[DFT-r2SCAN] intermetallic BaAu6Al (R-3m, #166): plasma frequency = 4.37 eV, rms Fermi velocity = 8.67 ×10⁵ m/s, resistivity times mean free path = 23.7 ×10⁻¹⁶ Ω m², lowest plasma frequency = 2.27 eV, highest plasma frequency = 5.10 eV, resistivity times mean free path along best axis = 17.5 ×10⁻¹⁶ Ω m²